Calculated properties

Q: What does DFT-PBEsol give for Ti₄N (Cmce)?
A: The density of electronic states g(E) within roughly 0.2 eV on either side of the Fermi level is 0.706 states/eV per atom.

Task: estimate the rVV10 result for LuRuZn4 (F-43m) (remark: doubtful: the average over energy may be far from the value at the Fermi level itself, and can even change the other way).
Answer: density of electronic states g(E) within roughly 0.2 eV on either side of the Fermi level 0.655 states/eV per atom

Q: What does DFT-PBEsol give for PdCuSn4 (P4/mmm) (-0.75% uniaxial strain along [001])?
A: The density of electronic states g(E) within roughly 0.2 eV on either side of the Fermi level is 0.346 states/eV per atom, the energy difference ΔE with respect to the unstrained lattice is 0.377 meV/atom and the stress along the uniaxial loading direction (positive for tension) is -0.611 GPa.

Task: estimate the r2SCAN-L result for TiCuB (R3m).
Answer: density of electronic states g(E) within roughly 0.2 eV on either side of the Fermi level 0.571 states/eV per atom and relative energy vs. the P3̄m1 polymorph 6.46 meV/atom

Q: What does DFT-PBEsol give for SrCaN4 (C2) (at 6 GPa)?
A: The density of electronic states g(E) within roughly 0.2 eV on either side of the Fermi level is 0.396 states/eV per atom.

Task: estimate the DFT-r2SCAN result for Mn₂Ir₄TlAl (P4/mmm) (remark: not the ground state).
Answer: density of electronic states g(E) within roughly 0.2 eV on either side of the Fermi level 0.615 states/eV per atom, electron spin polarization in an energy window around E_F 49.48 %, Hill-averaged shear modulus G_H 56.78 GPa, Young's modulus E in the Hill approximation 155.9 GPa, C11 302.1 GPa and C12 103.1 GPa

Task: estimate the r2SCAN+rVV10 result for La₂Sb₂Te₃ (R3̄m).
Answer: density of electronic states g(E) within roughly 0.2 eV on either side of the Fermi level 0.842 states/eV per atom

Task: estimate the DFT-r2SCAN result for Mn₅Os (Amm2).
Answer: density of electronic states g(E) within roughly 0.2 eV on either side of the Fermi level 1.162 states/eV per atom

Q: What does TASK give for Pd₂Ni₃GeSi₃ (Amm2) ([010], [100] shear strain component = +2.4%) (remark: doubtful)?
A: The density of electronic states g(E) within roughly 0.2 eV on either side of the Fermi level is 0.306 states/eV per atom.

Q: What does DFT-PBEsol give for HfTaV2C4 (C2/m) (+4.5% uniaxial strain along [100]) (remark: doubtful: the average over energy may be far from the value at the Fermi level itself, and can even change the other way)?
A: The density of electronic states g(E) within roughly 0.2 eV on either side of the Fermi level is 0.387 states/eV per atom.

Task: estimate the r2SCAN+SOC result for Nb₅Pb (Cmmm).
Answer: density of electronic states g(E) within roughly 0.2 eV on either side of the Fermi level 0.787 states/eV per atom

Task: estimate the DFT-r2SCAN result for Sc₄FeZnAlGa (R3m).
Answer: density of electronic states g(E) within roughly 0.2 eV on either side of the Fermi level 0.464 states/eV per atom